We ran transition-state theory on HSE06-D3(BJ)//r2SCAN+rVV10 on the reaction N-H* + MoO2Cl2 → N-MoO2Cl* + HCl at a full inhibitor layer of benzenethiol (bound by PhSH + NH2* → C6H5S* + NH3; 3.4 per nm²), less one molecule per cell, on amorphous Si3N4 with 4.3 NH2 and 4.3 NH per nm² (1.16 nm² cell, gas at 10 Pa) (remark: not checked against measurements; its edge-sharing tetrahedra may be unusually reactive; one patch of a glass that a learned potential made; the slab has a lower form; with estimated vibrations) and found that its Arrhenius activation energy of the reaction from the adsorbed state at 400 °C is 1.36 eV, its log k (base 10, k in s⁻¹) for the surface reaction from the adsorbed state at 400 °C is 3.0 and its base-10 logarithm of the reactive sticking coefficient, 400 °C is -4.7.
We ran transition-state theory on optB88-vdW//r2SCAN+rVV10 on the reaction OctSH → C8H17S* + H* (by S-H scission, opening one of the surface's Si-O bonds; OctSH = 1-octanethiol) on methylated a-SiO2 (SiOCH model) with 2.8 Si-CH3 and 1.4 OH per nm² (2.90 nm² supercell, gas pressure 10 Pa) (remark: r2SCAN+rVV10 missed its lab check on sticking probabilities; one patch of a glass that a learned potential made; the slab may have a lower form) and found that its Arrhenius activation energy of the reaction from the adsorbed state at 250 °C is 1.41 eV, its log k (base 10, k in s⁻¹) for the surface reaction from the adsorbed state at 250 °C is -1.2, its log10(k_rev/s⁻¹) at 250 °C is 4.4 and its log10 of the forward turnover frequency in s⁻¹ at 250 °C, neglecting the reverse reaction is -5.8.
We ran transition-state theory on optB88-vdW//r2SCAN+rVV10 on the reaction OH* + iPrOH → OiPr* + H2O (iPrOH = isopropanol) on amorphous HfO2 with 6.7 OH per nm² (1.19 nm² cell, gas at 10 Pa) (remark: r2SCAN+rVV10 missed its lab check on sticking probabilities; one patch of a glass that a learned potential made) and found that its Arrhenius activation energy of the reaction from the adsorbed state at 250 °C is 0.45 eV, its log k (base 10, k in s⁻¹) for the surface reaction from the adsorbed state at 250 °C is 8.4, its log10(k_rev/s⁻¹) at 250 °C is 9.9 and its base-10 logarithm of the reactive sticking coefficient, 250 °C is -0.3.
When the reaction MoOCl4 → MoOCl3* + Cl* at a full inhibitor layer of butanethiol (bound by BuSH → C4H9* + S* + ½ H2; 2.7 per nm²) on bare W(110) surface (1.48 nm² supercell, gas pressure 10 Pa) is calculated with transition-state theory on r2SCAN+rVV10 (remark: not checked against measurements; an unconfirmed saddle; the inhibitors move aside, over an unknown barrier; with estimated vibrations), the Arrhenius activation energy of the reaction from the adsorbed state at 400 °C is 0.45 eV, the log10 of the prefactor of the reaction from the adsorbed state in s⁻¹ at 400 °C is 13.2, the log k (base 10, k in s⁻¹) for the surface reaction from the adsorbed state at 400 °C is 9.8, the log10(k_rev/s⁻¹) at 400 °C is 4.3 and the base-10 logarithm of the reactive sticking coefficient, 400 °C is 0.0.